- Ge₂Si₅C [Pmm2], neutral C-site vacancy, 32-atom supercell: DFT (PBEsol) average outward displacement of the defect's nearest neighbors -0.072 Å, maximum change in position of a host atom 0.224 Å
- AlInCu₂O₄ [P3̄m1], neutral Al on the In site, 32-atom supercell: DFT (PBE) average outward displacement of the defect's nearest neighbors -0.190 Å, maximum change in position of a host atom 0.191 Å
- Ni₂LaB₂C [I4/mmm], neutral C-site vacancy, 30-atom supercell: DFT (PBEsol) average outward displacement of the defect's nearest neighbors 0.263 Å, maximum change in position of a host atom 0.263 Å
- ScBAs₂ [Cm], neutral As-site vacancy (site 3 of 6), 36-atom supercell: DFT (PBE) average outward displacement of the defect's nearest neighbors 0.637 Å, maximum change in position of a host atom 1.536 Å
- Mg2InGa3O8 [R-3m], neutral O vacancy (next to 2 Ga, 1 In and 1 Mg), 28-atom cell: DFT (PBEsol) average outward displacement of the defect's nearest neighbors -0.035 Å, maximum change in position of a host atom 0.386 Å
- ZnMgO₂ [R3̄m], neutral O-site vacancy (next to 6 Mg), 32-atom supercell: DFT (r2SCAN) average outward displacement of the defect's nearest neighbors 0.016 Å, maximum change in position of a host atom 0.017 Å
- NbTaNa₂O₆ [R3̄], neutral Na on the Nb site, 40-atom supercell: DFT (PBEsol) average outward displacement of the defect's nearest neighbors 0.148 Å, maximum change in position of a host atom 0.359 Å
- MoNb₂TiN₄ [P3̄m1], neutral Mo-site vacancy, 32-atom supercell: DFT (PBEsol) average outward displacement of the defect's nearest neighbors 0.028 Å, maximum change in position of a host atom 0.141 Å
- La₄Se₃O₄ [Amm2], neutral La-site vacancy (site 1 of 3), 33-atom supercell: DFT (PBEsol) average outward displacement of the defect's nearest neighbors 0.309 Å, maximum change in position of a host atom 0.680 Å
- GaIn₂Sb₃ [P3m1], neutral Ga-site vacancy, 24-atom supercell: DFT (PBEsol) average outward displacement of the defect's nearest neighbors -0.347 Å, maximum change in position of a host atom 0.915 Å
- MoWN₂ [Pmm2], neutral Mo-site vacancy, 32-atom supercell: DFT-LDA average outward displacement of the defect's nearest neighbors 0.035 Å, maximum change in position of a host atom 0.091 Å
- TaW [Pm-3m], neutral Ta-on-W antisite, 32-atom cell: DFT (PBE) average outward displacement of the defect's nearest neighbors 0.027 Å, maximum change in position of a host atom 0.027 Å
- Pt₂SSe₂Te [P3m1], neutral Pt-site vacancy (next to 6 Se), 24-atom supercell: r2SCAN+D3(BJ) average outward displacement of the defect's nearest neighbors -0.005 Å, maximum change in position of a host atom 0.451 Å
- La₂O₃ [C2/m], neutral La-site vacancy, 30-atom supercell at -2.4% (101̄0) epitaxial strain: DFT-LDA average outward displacement of the defect's nearest neighbors 0.291 Å, maximum change in position of a host atom 0.874 Å
- InZrMgC [P6̄m2], neutral Zr-site vacancy, 32-atom supercell: DFT (r2SCAN) average outward displacement of the defect's nearest neighbors 0.130 Å, maximum change in position of a host atom 0.197 Å
- CrF3 [R-3c], neutral F vacancy, 32-atom cell: DFT (r2SCAN) average outward displacement of the defect's nearest neighbors -0.007 Å, maximum change in position of a host atom 0.068 Å
- Os₂CsO₆ [I4₁/amd], neutral Os-site vacancy, 36-atom supercell: DFT (PBEsol) average outward displacement of the defect's nearest neighbors 0.122 Å, maximum change in position of a host atom 0.260 Å
- Ca₂SrF₆ [I4/mmm], neutral Sr-site vacancy, 36-atom supercell: DFT (r2SCAN) average outward displacement of the defect's nearest neighbors 0.091 Å, maximum change in position of a host atom 0.108 Å
- HfSnO4 [Cmmm], neutral O vacancy (next to 1 Hf and 2 Sn), under +3% of biaxial strain in the (001) plane ({001} on the underlying tetragonal axes), 24-atom cell: DFT (PBEsol) average outward displacement of the defect's nearest neighbors -0.024 Å, maximum change in position of a host atom 0.158 Å
- WCaBa₂O₆ [I4/m], neutral Ba on the Ca site, 40-atom supercell: DFT (PBEsol) average outward displacement of the defect's nearest neighbors 0.142 Å, maximum change in position of a host atom 0.302 Å
- Ge3N4 [I-43d], neutral Ge vacancy, 28-atom cell: DFT (PBEsol) average outward displacement of the defect's nearest neighbors -0.006 Å, maximum change in position of a host atom 0.102 Å
- Zn₃MgO₄ [Pm3̄m], neutral Zn on the Mg site, 32-atom supercell: DFT (PBE) average outward displacement of the defect's nearest neighbors 0.024 Å, maximum change in position of a host atom 0.024 Å
- Sr₅Si₃ [Fmmm], neutral Si-site vacancy (8-fold site), 32-atom supercell: DFT (PBE) average outward displacement of the defect's nearest neighbors 0.107 Å, maximum change in position of a host atom 0.156 Å
- WMoGeSi3 [P4mm], neutral Mo vacancy, 24-atom cell: DFT (PBE) average outward displacement of the defect's nearest neighbors -0.035 Å, maximum change in position of a host atom 0.083 Å